DFT results

Nb2AsP (No. 44), uniaxially strained by -0.75% along [001] by PBEsol → longest As–neighbour distance in the first coordination sphere 2.599 Å, mean transverse strain ε_trans 0.200 %
GaBAsSb (No. 25), uniaxially strained by -1.5% along [100] by PBE → longest As–neighbour distance in the first coordination sphere 2.450 Å, mean transverse strain ε_trans 0.327 %
Zn2AsBr (No. 3), (001) in-plane biaxial strain of +0.8% by PBE+D3(BJ) → longest As–neighbour distance in the first coordination sphere 2.537 Å, perpendicular strain ε⊥ along the (001) normal -0.469 %
Ga2AlAsSb2 (Imm2) by PBE → longest As–neighbour distance in the first coordination sphere 2.558 Å
TaNb3As2P2 (No. 8), uniaxially strained by -0.8% along [010] by PBE → longest As–neighbour distance in the first coordination sphere 2.646 Å, mean transverse strain ε_trans 0.267 %
Ga2AsSb (No. 25), (100) in-plane biaxial strain of -2.4% by PBE → longest As–neighbour distance in the first coordination sphere 2.542 Å, perpendicular strain ε⊥ along the (100) normal 1.484 %
RhCoAs (Pnma), +3.6% uniaxial strain along [010] by PBE → longest As–neighbour distance in the first coordination sphere 2.708 Å, mean transverse strain ε_trans -1.194 %
In3Al2As2Sb3 (No. 44), (001) in-plane biaxial strain of -2.25% by PBE → longest As–neighbour distance in the first coordination sphere 2.683 Å, perpendicular strain ε⊥ along the (001) normal 2.315 %
GaAlNAs (No. 25) by r2SCAN → longest As–neighbour distance in the first coordination sphere 2.378 Å
GaAl5As6 (Pmm2), -3% biaxial strain in the (001) plane by PBE → longest As–neighbour distance in the first coordination sphere 2.464 Å, perpendicular strain ε⊥ along the (001) normal 2.717 %
In4P3As (No. 38), uniaxially strained by -2% along [001] by PBEsol → longest As–neighbour distance in the first coordination sphere 2.607 Å, mean transverse strain ε_trans 0.728 %
BaGa2As2 (No. 14), (001) in-plane biaxial strain of +1.2% by PBE → longest As–neighbour distance in the first coordination sphere 2.621 Å, perpendicular strain ε⊥ along the (001) normal -1.145 %
BAlAsSb (No. 25), uniaxially strained by +1.5% along [010] by PBEsol → longest As–neighbour distance in the first coordination sphere 2.442 Å, mean transverse strain ε_trans -0.322 %
Al2Ga4P3As3 (No. 1), uniaxially strained by -1% along [010] by r2SCAN → longest As–neighbour distance in the first coordination sphere 2.452 Å, mean transverse strain ε_trans 0.227 %
CdAsTe3 (C2/m), -1% biaxial strain in the (001) plane by PBE+D3(BJ) → longest As–neighbour distance in the first coordination sphere 2.569 Å, perpendicular strain ε⊥ along the (001) normal 0.549 %
Al4PAs3 (No. 25), (001) in-plane biaxial strain of +3% by PBEsol → longest As–neighbour distance in the first coordination sphere 2.492 Å, perpendicular strain ε⊥ along the (001) normal -3.187 %
GeAs2S2Te2 (No. 8), at 2 GPa by PBEsol (remark: doubtful: the result may have an error that comes from the set-up or the analysis) → longest As–neighbour distance in the first coordination sphere 3.098 Å
RuSbAs (No. 31), (010) in-plane biaxial strain of +2% by PBE → longest As–neighbour distance in the first coordination sphere 2.754 Å, perpendicular strain ε⊥ along the (010) normal -0.836 %
In3Al3P2As4 (No. 8), (010) in-plane biaxial strain of -0.8% by PBEsol → longest As–neighbour distance in the first coordination sphere 2.613 Å, perpendicular strain ε⊥ along the (010) normal 0.563 %
SrPbAsBr (Pmm2) by PBE+D3(BJ) → longest As–neighbour distance in the first coordination sphere 2.996 Å
Ga8As5Sb3 (No. 8), uniaxially strained by +1% along [001] by PBE → longest As–neighbour distance in the first coordination sphere 2.567 Å, mean transverse strain ε_trans -0.216 %
Ca3AsSb (Pmm2), -1% biaxial strain in the (001) plane by PBE → longest As–neighbour distance in the first coordination sphere 3.018 Å, perpendicular strain ε⊥ along the (001) normal 0.664 %
LaFe2AsN (Cmcm), +2% biaxial strain in the (100) plane by PBEsol → longest As–neighbour distance in the first coordination sphere 2.455 Å, perpendicular strain ε⊥ along the (100) normal -1.753 %
In5P3As2 (No. 8), uniaxially strained by +2.4% along [010] by r2SCAN → longest As–neighbour distance in the first coordination sphere 2.643 Å, mean transverse strain ε_trans -0.665 %
PtCuAsS2 (Cmc21) by r2SCAN → longest As–neighbour distance in the first coordination sphere 2.460 Å
In4Al2As5Sb (No. 8), (100) in-plane biaxial strain of +2% by r2SCAN → longest As–neighbour distance in the first coordination sphere 2.688 Å, perpendicular strain ε⊥ along the (100) normal -1.192 %
Zn2As2O7 (No. 12), (010) in-plane biaxial strain of -2.4% by PBE → longest As–neighbour distance in the first coordination sphere 1.739 Å, perpendicular strain ε⊥ along the (010) normal 2.927 %
Ga7AlP3As5 (No. 8), (001) in-plane biaxial strain of +1.6% by PBEsol → longest As–neighbour distance in the first coordination sphere 2.484 Å, perpendicular strain ε⊥ along the (001) normal -1.214 %
Ga4PAs3 (No. 7), (010) in-plane biaxial strain of +1% by PBEsol → longest As–neighbour distance in the first coordination sphere 2.475 Å, perpendicular strain ε⊥ along the (010) normal -0.522 %
In2Ga3N2As3 (Imm2), -0.5% uniaxial strain along [100] by PBE → longest As–neighbour distance in the first coordination sphere 2.603 Å, mean transverse strain ε_trans 0.141 %
Ga2BAs3 (No. 44) by PBE → longest As–neighbour distance in the first coordination sphere 2.491 Å
PbAs2S4 (No. 62), uniaxially strained by -0.75% along [001] by PBE → longest As–neighbour distance in the first coordination sphere 2.758 Å, mean transverse strain ε_trans 0.185 %